MnNi3S4 (P-43m), Se atom occupying a S lattice site, site fraction 1/16 by PBEsol => substitutional energy 0.41 eV
PtTa2S6 (C2/m), Sb atom occupying a S lattice site (site 2 of 3), site fraction 1/18 by vdW-DF-cx (remark: doubtful: it includes the strain energy of another functional's geometry) => substitutional energy 2.52 eV
Cr3Si-type Mo3Sn, Ga atom occupying a Sn lattice site, site fraction 1/8 by OFR2 (remark: doubtful: it includes the strain energy of another functional's geometry) => substitutional energy -0.90 eV
YSc2AlO6 (R3), In atom occupying an Al lattice site, site fraction 1/4 by HSE06 => substitutional energy 3.56 eV
tungstia (WO3) (P-421m), Ir atom occupying a W lattice site, site fraction 1/8 by AM05 (remark: doubtful: it includes the strain energy of another functional's geometry) => substitutional energy 7.36 eV
Y2Ga2Se (R-3m), Te atom occupying a Se lattice site, site fraction 1/7 by SevenNet-0 (machine-learned potential) => substitutional energy 0.67 eV
In3Ga3AlAs7 (Cm), Zn atom occupying a Ga lattice site (site 2 of 3), site fraction 1/9 by PET-OMat-S (machine-learned potential) => substitutional energy 0.34 eV
Fr4TeO5 (I4), Ta atom occupying a Te lattice site, site fraction 1/4 by HSE06 (remark: doubtful: the cell's symmetry or starting geometry may have kept it from a lower structure) => substitutional energy -5.03 eV
WAlO4 (C2/m), Ta atom occupying an Al lattice site, site fraction 1/6 by PBEsol => substitutional energy 1.64 eV
Y5Co2Si (Fmmm), Zn substituting for Co (site 1 of 2), 1 in 8 by PBEsol => substitutional energy -0.30 eV
TiCo2Al5 (I4/mmm), Ni substituting for Co, 1 in 8 by r²SCAN => substitutional energy -0.35 eV
Hf3Zr2SSe9 (P3m1), Bi atom occupying a Se lattice site (site 1 of 9), site fraction 1/36 by PBEsol (remark: doubtful: it includes the strain energy of another functional's geometry) => substitutional energy 2.38 eV
L12 MnPt3 (Pm-3m), Nb substituting for Mn, 1 in 8 by HSE06 (remark: doubtful) => substitutional energy -1.49 eV
In4PAsSb2 (I-42m), Sn atom occupying an In lattice site, site fraction 1/16 by HSE06 (remark: doubtful: it includes the strain energy of another functional's geometry) => substitutional energy 1.05 eV
ZrV2Te6, P atom occupying a Te lattice site (next to 2 V and 1 Zr) in a sheet, site fraction 1/18 by PBEsol => substitutional energy 0.48 eV
Pd3In (Pmmn), Hg substituting for In, 1 in 8 by PBEsol => substitutional energy 1.14 eV